Computed values

* rhombohedral InGaZnO4 (R3m) with Sb substituting for 11.1% of the Zn (1.4×10²¹ dopants per cm³), Ga and Zn separated into different layers, periodic neutral dopants, undoped r2SCAN lattice parameters, site sym. m: r²SCAN (remark: not checked against measurements; another form is close in energy, and other methods may prefer it) average relative change in lattice parameter for an unconstrained cell 0.624 %, Δc/c upon cell relaxation 1.057 %, lattice strain perpendicular to the c axis upon cell relaxation 0.408 %, relative change in lattice parameter per unit dopant concentration 4.58 Å³, calculated energy gap change attributable purely to doping-induced lattice strain -0.083 eV
* α-Ga2O3 (R-3c) with H at 2.08% of the O positions and a dopant density of 1.3 × 10²¹ /cm³, neutral dopants on a regular lattice, r2SCAN cell of the dopant-free crystal: r²SCAN (remark: not checked against measurements) average relative change in lattice parameter for an unconstrained cell 0.265 %, Δc/c upon cell relaxation 0.228 %, lattice strain perpendicular to the c axis upon cell relaxation 0.284 %, relative change in lattice parameter per unit dopant concentration 2.05 Å³, calculated energy gap change attributable purely to doping-induced lattice strain -0.090 eV
* Ti-doped rutile GeO2 (P42/mnm) with 6.25% of the Ge sites substituted (2.2×10²¹ cm⁻³), neutral dopants on a regular lattice, r2SCAN cell of the dopant-free crystal: r²SCAN (remark: not checked against measurements) average relative change in lattice parameter for an unconstrained cell 0.273 %, Δc/c upon cell relaxation 0.249 %, lattice strain perpendicular to the c axis upon cell relaxation 0.285 %, relative change in lattice parameter per unit dopant concentration 1.22 Å³, calculated energy gap change attributable purely to doping-induced lattice strain -0.110 eV
* In-site-doped InSb (F-43m) with 4.5×10²⁰ Pb atoms per cm³ (3.12% of that sublattice), neutral dopants in a periodic supercell, undoped r2SCAN+rVV10 lattice parameters: r²SCAN (remark: not checked against measurements) average relative change in lattice parameter for an unconstrained cell 0.225 %, relative change in lattice parameter per unit dopant concentration 4.98 Å³, calculated energy gap change attributable purely to doping-induced lattice strain -0.041 eV